{"compound": "(1 0 0)-oriented LiSm2GaO surface", "space_group": "P4/mmm, no. 123", "method": "r2SCAN+rVV10", "specific surface energy [J/m2]": 1.29}
{"compound": "RbK2TbV2O8", "space_group": "P-3m1", "system": "(0001) surface", "method": "r2SCAN+rVV10", "specific surface energy [J/m2]": 0.52}
{"compound": "(2 1 0)-oriented Pb3O4 surface", "space_group": "Pbam, no. 55", "method": "r²SCAN", "specific surface energy [J/m2]": 0.29}
{"compound": "(1 1 0)-oriented Al8SbAs7 surface", "space_group": "F-43m, no. 216", "method": "r²SCAN", "specific surface energy [J/m2]": 0.80}